A Zn atom (bonded to 4 O at 1.96 to 2.07 Å) in amorphous InGaZnO4 (a-InGaZnO4) (pristine structure from quench run 6) was studied in r²SCAN (remark: such values missed their lab check; a learned potential made the glass), where its ⁶⁷Zn quadrupolar coupling constant C_Q equals -14.9 MHz and its electric field gradient asymmetry parameter equals 0.27.